Calculated properties

compound; space group; functional; remark; magnetic moment [μB/atom]
tetragonal TiNbCu2Ga4; I4/mmm, No. 139; r2SCAN+rVV10; -; 0.00
(NO2)AgF6; R-3; r2SCAN+rVV10; -; 0.00
Li3GaF6; C2/m; DFT (PBEsol); -; 0.00
YBiF6; Amm2; r2SCAN meta-GGA; -; 0.00
Li3ScAs2; P-3m1; r2SCAN meta-GGA; -; 0.00
monoclinic Li2CaMgCl6; C2/c, No. 15; r2SCAN meta-GGA; -; 0.00
rhombohedral TaSeS; R3m, No. 160; r2SCAN meta-GGA; -; 0.00
monoclinic Ba2NdAlO5; P2_1, No. 4; r2SCAN meta-GGA; 4f moments left out; 0.00
trigonal KCu3S2; P-3m1, No. 164; HSE06 hybrid DFT; -; 0.00
orthorhombic Li3Au3GeBi2; Imm2, No. 44; r2SCAN meta-GGA; -; 0.00
rhombohedral FeO(OH); R3m, No. 160; r2SCAN+rVV10; -; 0.00
hexagonal SrPdAg; P-6m2, No. 187; r2SCAN meta-GGA; -; 0.00
BaRhH2; Cmcm; r2SCAN+rVV10; -; 0.06
cubic Laves phase YIr2; -; DFT (PBEsol); -; 0.00
Sc2Ti3CN4; R-3m; DFT (PBEsol); -; 0.00
Li4ScAl; P4/nmm; r2SCAN meta-GGA; -; 0.00